Computed values

V₂CGe (P6₃/mmc) was studied in r²SCAN, where its ΔEf equals -0.6 eV/atom.
Within GGA-PBE, SnSi2Ge3 (P3m1) is found to have a softest optical mode frequency at q = 0 (negative if unstable) of 51.50 1/cm.
B₂NP (P6̄m2) was studied in PBE+D3(BJ), where its ΔEf equals 0.2 eV/atom.
Cs₃LuBr₆ (cesium lutetium bromide) (Fm3̄m) (at 1.5 GPa) was studied in PET-OMAD-S (machine-learned potential), where its average volume per atom equals 40 Å^3/atom.
Ga₈SnGeO₁₆ (P1̄) was studied in SCAN (remark: doubtful), where its hole eff. mass (directional harmonic avg.) equals 3.232 m₀.
Within r²SCAN, SbFeO₂F₂ (C2/c) (at 4 GPa) (remark: doubtful) is found to have a computed band gap of 1.1 eV.
Within GGA-PBEsol, GeSiO₄ (C2/m) is found to have a ΔE relative to the Pmn21 configuration of -0.693 meV atom⁻¹.
Sr₂H₂ClBr (P4mm) was studied in GW (G0W0 from PBE), where its computed band gap equals 5.9 eV.